two-atom system of uncharged Al and Ir in free space, most stable electronic state found, E = 0 for the dissociated atoms | scalar-relativistic Hartree-Fock (remark: not checked against measurements; lacks spin-orbit coupling, which matters here) | pair interaction energy at an interatomic distance of 0.9 Å: 183.3 eV | pair interaction energy at an interatomic distance of 1 Å: 115.7 eV | pair interaction energy at an interatomic distance of 1.1 Å: 73.84 eV | pair interaction energy at an interatomic distance of 1.2 Å: 47.07 eV | pair interaction energy at an interatomic distance of 1.3 Å: 30.31 eV | pair interaction energy at an interatomic distance of 1.4 Å: 19.58 eV
Sc in place of one Ir atom 4.4 Å below the Ir(111) surface | rev-vdW-DF2 | h_Sc above the clean-surface top atomic plane: -4.38 Å | Δr(Sc) relative to the lattice site: 0.02 Å | shortest Sc–Ir distance: 2.72 Å | partial charge on Sc from Bader analysis: 1.46 e | maximum host-atom displacement Δr_max: 0.07 Å
boron nitride (F-43m), sheared along [1-10] on (111), cell otherwise free to relax | r²SCAN | relative change in shear-plane spacing at 21% shear strain: 1.4 % | relative change in shear-plane spacing at 24.5% shear strain: 1.8 % | relative change in shear-plane spacing at 28% shear strain: 2.4 % | relative change in shear-plane spacing at 28.9% shear strain: 2.9 % | relative change in shear-plane spacing at 29.3% shear strain: 3.3 %
amorphous multicomponent oxide with In, Ga and Zn cations in a mole ratio of 5:1:6, O atom (bonded to 3 In and 1 Ga; 3.36 Å from the defect) at interstitial H (charge +1; as a hydroxyl; nearest metals Zn at 2.4 Å, Zn at 2.4 Å, In at 2.5 Å, Zn at 2.8 Å and In at 2.9 Å) | r²SCAN (remark: such values missed their lab check; a learned potential made the glass) | electric quadrupole coupling constant C_Q of the O-17 nucleus: 2.20 MHz | asymmetry ηQ of the quadrupole coupling tensor: 0.81
gaseous AlCl(AsH3), name: (arsine)chloroaluminium | ωB97M-V//ωB97X-D3(BJ) (remark: not checked against measurements) | vertical ionization energy: 8.56 eV | ionization energy (adiabatic): 7.84 eV | AEA: 0.06 eV | vertical detachment energy of the anion: 0.39 eV
the reaction AlH(hfac)* → Al(hfac)* + H* on Rh(111), hfac: hexafluoroacetylacetonate | r²SCAN+rVV10//rev-vdW-DF2 (remark: this method puts whole depositions too far uphill; the slab's lower magnetic state isn't used) | reaction energy for separately adsorbed reactants and products: 0.02 eV
Cu adatom on CuAl(11-1) (C2/m, Al termination), lowest-energy surface rearrangement found without enlarging the surface cell, lattice angle β = 125° | r²SCAN (remark: not checked against measurements; its lowest form is Cu on Al's site plus Al adatom; a lower form of the defect may exist; this form of the face wouldn't be stable in equilibrium; the path runs obliquely to this direction) | Vineyard prefactor for hopping along [1-10]: 55 THz | unstable-mode frequency at the saddle point, [1-10] hop (magnitude): 2.1 THz
SiI3N(C(CH3)(NCH(CH3)2))(CH(CH3)2) on the Co/Si-terminated CoSi2(110) surface | r²SCAN+rVV10//rev-vdW-DF2 (remark: the same calculation in rev-vdW-DF2 missed its lab check on binding energies; a lower, chelated state may have been missed) | harmonic-oscillator adsorption free energy at 10 Pa, 200 °C: 0.55 eV | harmonic-oscillator adsorption free energy at 10 Pa, 300 °C: 0.85 eV | harmonic-oscillator adsorption free energy at 10 Pa, 400 °C: 1.16 eV
clean (110) surface of W, reaction SiH2Cl2 → SiH2Cl* + Cl* (dissociative adsorption), 1.13 nm² simulation cell | RPBE//r²SCAN+rVV10 (remark: not checked against measurements) | reactant adsorption energy (negative if bound): -1.78 eV | reaction energy relative to the separated reactants: -2.44 eV
alpha-quartz silicon dioxide, F-for-O substitution paired with a Sn-for-Si substitution, charge 0, spin 1/2, about C1 symmetry, nucleus: F with 1 Si at 1.58 Å, part of the defect, 2.9 Å from the atom with the most spin | PBEsol on HSE06 geometries | spin-up minus spin-down electron count in the atom's Voronoi cell: 0.001 electrons
bare Ru(0001), band of the symmetric Ru-C stretch of CH3 bonded to three Ru (mixed with the skeletal bend at Ru bonded to C and 9 Ru; one mode per cell) at the reacting site before the step Me* + H* → CH4 (earlier: CH4 dissociates at a bond to H), 1.0 nm² cell | PBEsol (remark: such values missed their lab check in r2SCAN+rVV10) | harmonic frequency: 417 1/cm
interstitial O in amorphous Ga-Zn oxide (Ga:Zn = 1:2), charge -1, with O bonded to Zn at 1.97 Å, Zn at 1.99 Å, Zn at 1.99 Å | r²SCAN (remark: a learned potential made the glass) | q_Bader of that O: -0.97 e
amorphous InGaZnO4 of low density (4.75 g/cm³), O atom (neighbours Ga at 1.82 Å (which has 3 O), Ga at 1.89 Å (4 O), In at 2.22 Å (5 O); 2.98 Å from the defect) at an O vacancy (charge +2; the missing O was bonded to 1 Ga and 2 Zn; nearest metals Ga at 2.5 Å, Zn at 2.8 Å, Zn at 2.9 Å, In at 3.0 Å and Ga at 3.7 Å) | r²SCAN with a full core hole (remark: such values missed their lab check; a learned potential made the glass) | defect-induced shift of the same atom's O K-edge onset: -0.57 eV | O K-edge absorption centroid shift relative to the same atom without the defect: 0.06 eV
gas-phase dissociative electron attachment e⁻ + GaMe2(CH2Ph) → GaMe(CH2Ph)⁻ + CH3 | r²SCAN-D4//ωB97X-D3(BJ) (remark: not checked against measurements) | 0 K thermochemical limit for the reaction: 1.60 eV
HI* + * → H* + I* on Si-terminated tetragonal MoSi2(112), with * a surface site | r²SCAN+rVV10//rev-vdW-DF2 (remark: the same calculation in rev-vdW-DF2 missed its lab check) | reaction barrier measured from the adsorbed reactant: 0.07 eV | ETS − E(gas-phase reactant): -0.27 eV
C on S's site in free-standing monolayer MoS2 (2H) under 2% biaxial tension | dielectric-dependent range-separated hybrid r²SCAN | lowest-energy charge state for a mid-gap Fermi level: 0.00 e | most positive thermodynamically stable charge: 0.00 e | smallest stable q (signed): -1 e
free-standing (010) slab of polar orthorhombic (Pca21) Hf0.5Zr0.5O2 with 6 cation layers, polar axis c, Hf and Zr in alternate planes, with 1 × (3 O replaced by 2 N) on each face per 27 Å² cell | r²SCAN+rVV10 (remark: the same calculation in HSE06 missed its lab check; the k-mesh can miss a band edge) | bulk-referenced ionization potential on the side with the higher vacuum level: 7.42 eV | ionization energy (IE) from the bulk VBM to the lower of the two faces' vacuum levels: 6.04 eV
gas-phase reaction e + RhS → S⁺ + Rh + 2e | r²SCAN-D4//ωB97X-D3(BJ) (remark: not checked against measurements; a ground state's spin is unsure; an atom's spin-orbit lowering may be too small) | 0 K thermochemical limit for the reaction: 14.18 eV
corundum (aluminum oxide), C-for-Al substitution paired with an O self-interstitial, charge +1, C1 symmetry, atom: the defect's O, with 1 C and 1 O as neighbours | r²SCAN | bond angle C-O-O: 112 degrees
[Ag(CN)2]⁻(aq), linear, singlet, ligand bound by 2 C; ligand, in any protonation state: cyanide | B3LYP-D4/C-PCM with no outer waters | highest harmonic vibrational frequency: 2244 1/cm
two-atom system of uncharged Ar and Bi in free space, most stable electronic state found, E = 0 for the dissociated atoms | scalar-relativistic PBE0 (remark: not checked against measurements) | pair interaction energy at an interatomic distance of 0.3 Å: 8649.8 eV | pair interaction energy at an interatomic distance of 0.35 Å: 5845.1 eV | pair interaction energy at an interatomic distance of 0.4 Å: 4061.3 eV | pair interaction energy at an interatomic distance of 0.45 Å: 2894.1 eV | pair interaction energy at an interatomic distance of 0.5 Å: 2121.2 eV | pair interaction energy at an interatomic distance of 0.6 Å: 1219.7 eV
two CsCl-type NiAl(110) electrodes joined by 12.1 Cl atoms per nm², sequence from the lowest layer up, close-packed atomic rows parallel to each other | PBEsol (remark: the same calculation in r2SCAN missed its lab check; an idealized interface; the parted faces rebuild; a small or negative work is unsure; a lower structure may exist) | minimum work of separation: 0.00 J m⁻²
1L-GaS on polar 1L-Ga2S3 (α-In2Se3 type), 1×1-on-1×1 interface, polar layer strained to the common lattice, its dipole oriented away from the GaS adjoining its hexacoordinate side | r²SCAN+rVV10 (remark: not checked against measurements) | Eb: 16.07 meV Å⁻² | vertical separation between the closest atomic planes of neighboring layers: 3.150 Å | electric potential of the vacuum above relative to the vacuum below: -1.579 V | number of electrons transferred per unit area from the polar layer to GaS: -0.62 ×10¹² cm⁻²
amorphous indium-zinc oxide (5:1 In:Zn), Zn atom (bonded to 4 O at 1.96 to 2.01 Å), sample 1, generated by quenching, no defect introduced | HSE06 on r²SCAN geometries (remark: such values missed their lab check; a learned potential made the glass) | ⁶⁷Zn quadrupole coupling C_Q (eQV_zz/h): -14.9 MHz
Si(100)-(2×1), with one Cl on each dimer atom, reaction PCl3 → PCl2* + Cl* (opening one of the surface's Si-Si bonds), 1.18 nm² cell, gas at 10 Pa | transition-state theory on HSE06-D3(BJ)//r²SCAN+rVV10 (remark: r2SCAN+rVV10 missed its lab check on sticking probabilities) | Arrhenius Ea of the reaction from the adsorbed state at 250 °C: 2.27 eV | decadic logarithm of the rate coefficient in s⁻¹ for reaction out of the adsorbed state at 250 °C: -9.5 | log10 kr (reverse reaction, kr in s⁻¹) at 250 °C: 4.7 | log10(forward TOF / s⁻¹) at 250 °C, without the back reaction: -18.6
amorphous indium-gallium oxide (2:1 In:Ga), O atom (bonded to 4 In at 2.13 to 2.31 Å), sample 1, generated by quenching, no defect introduced | r²SCAN (remark: such values missed their lab check; a learned potential made the glass) | electric quadrupole coupling constant C_Q of the O-17 nucleus: -2.74 MHz | asymmetry ηQ of the quadrupole coupling tensor: 0.73
OH-terminated m-HfO2(-111) (terminal OH: 2.3 nm⁻², bridging OH: 2.3 nm⁻²), adsorbed atomic O, surface coverage 0.76 nm⁻² | r²SCAN on r²SCAN+rVV10 geometries | change in the vacuum energy level from the adsorbate-free to the adsorbate-covered surface: 0.00 eV
gas-phase reaction SiCl4(NHMe2) → SiCl4 + HNMe2 | ωB97M-V//PBE0-D3(BJ) (remark: not checked against measurements) | BDE_298: 19.8 kJ mol⁻¹ | ΔG (298 K, 1 bar): -29 kJ mol⁻¹ | ΔG (500 K, 1 bar): -64 kJ mol⁻¹ | ΔG (700 K, 1 bar): -98 kJ mol⁻¹
gas-phase reaction Bi(CF3)3 → Bi(CF3)2 + CF3 | a collision-limit estimate on ωB97M-V//PBE0-D3(BJ) (remark: not checked against measurements) | log10(k∞,max/s⁻¹) at 200 °C: -2.4 | log10(k∞,max/s⁻¹) at 300 °C: 1.5 | log10(k∞,max/s⁻¹) at 400 °C: 4.1
two-atom system of uncharged O and Ga in free space, lowest-lying state found, central collision (b = 0), energy in the centre-of-mass frame | scalar-relativistic ωB97M-V (remark: not checked against measurements) | minimum internuclear distance at a collision energy of 1000 eV: 0.3938 Å | minimum internuclear distance at a collision energy of 3000 eV: 0.2505 Å
amorphous multicomponent oxide with In, Ga and Zn cations in a mole ratio of 4:2:3, In atom (bonded to 6 O; 3.53 Å from the defect) at interstitial H (charge -1; as a hydroxyl; nearest metals Ga at 2.4 Å, Zn at 2.5 Å, Ga at 2.8 Å, Ga at 2.9 Å and In at 3.0 Å) | LAK on r²SCAN geometries (remark: such values missed their lab check, which had only other elements; a learned potential made the glass; it may ionize in a larger cell; metals trap two of the electrons, and in HSE06 such forms are almost never as stable as charge +1; includes a lasting rearrangement of the glass) | indium-115 quadrupolar coupling C_Q: -315 MHz
amorphous In-Ga oxide (In:Ga = 1:5), O atom (bonded to 1 In and 2 Ga; 3.13 Å from the defect) at interstitial H (charge +1; as a hydroxyl; nearest metals Ga at 2.3 Å, Ga at 2.4 Å, Ga at 2.5 Å, In at 3.1 Å and In at 3.2 Å) | r²SCAN (remark: not checked against measurements; a learned potential made the glass; without the cell's charged background, about 0.2 eV higher per unit of positive charge; with the core hole its sign may differ) | initial-state contribution to the O 1s binding energy shift from the average over O atoms in the defect-free film: 0.45 eV | O 1s binding energy shift without final-state effects, relative to the same atom in the absence of the defect: 0.07 eV